According to DFT (PBEsol), GaAlAs2 (gallium aluminum arsenide) (F-43m) has a calculated VBM–CBM gap of 0.56 eV. At the RPBE level, SiSn (P63mc) (remark: doubtful: it includes the strain energy of another functional's geometry) shows a heat of formation of 0.16 eV/atom. According to DFT-LDA, a 2D sheet of Ge1 Sb2 Se2 Te2 (-1% uniaxial strain in its plane, at right angles to a shortest lattice vector) has a strain energy per atom of 0.597 meV per atom and a uniaxial membrane stress (negative in compression) of -0.945 N/m. According to r2SCAN meta-GGA, C15 CaAl2 (Fd-3m) has a bulk modulus K of 60 GPa. In experiments on it, the bulk modulus is 47 GPa. According to DFT-LDA, Mg2CdZn5O8 (magnesium cadmium zinc oxide) (Cm) (+0.5% biaxial strain in the (001) plane) has an orientationally averaged effective hole mass (harmonic average) of 0.807 m0, a strain energy per atom of 0.282 meV per atom and an average of the two in-plane principal stresses (tension taken as positive) of 0.745 GPa. At the r²SCAN+D3(BJ) level, Bi1 Sb3 Se4 Te2 (Pm) (+2.4% biaxial strain in the (001) plane) shows a volume per atom of 30.1 A^3/atom. At the PET-OMAD-S (machine-learned potential) level, SnWO5 (tin tungsten oxide) (Pmn2_1) (+1.6% uniaxial strain along [001]) shows a volume per atom of 14.1 A^3/atom. At the revPBE+SOC level, Ni3Cu3Sn2 intermetallic (Pm) (-1% uniaxial strain along [100]) shows a DOS within ~0.2 eV of EF of 0.496 states/eV per atom. At the r2SCAN meta-GGA level, perovskite-type YRh3B (Pm-3m) shows a DOS within ~0.2 eV of EF of 0.676 states/eV per atom. According to WC, Ga2 N1 P1 (P3m1) (+2% biaxial strain in the (0001) plane) has a DOS within ~0.2 eV of EF of 0.084 states/eV per atom. According to DFT (PBE), NaAgO (sodium silver oxide) (I4/mmm) has a static relative permittivity of 6.7. According to vdW-DF, Nb2CN (Imma) (remark: doubtful: it includes the strain energy of another functional's geometry) has a relative energy E_rel (reference: R-3m ordering) of 20.59 meV per atom. According to rev-vdW-DF2, ZrTi3NbN5 (zirconium titanium niobium nitride) (I4mm) (+2.4% biaxial strain in the (001) plane) has a volume per atom of 10.8 A^3/atom. At the HSE06@PBE level, Na5Cl3Br2 (Immm) shows a calculated VBM–CBM gap of 5.49 eV. At the rVV10 level, In4AlP5 (indium aluminum phosphide) (Imm2) (-1.6% biaxial strain in the (100) plane) shows an average electron effective mass of 0.07 m0. According to DFT (PBE), Mn3IrN (P-4m2) (-0.8% uniaxial strain along [100]) has a DOS within ~0.4 eV of EF of 0.642 states/eV per atom, a maximum local spin moment of 2.721 μ_B, a strain energy per atom of 0.790 meV per atom and a uniaxial stress (tension positive) of -2.535 GPa.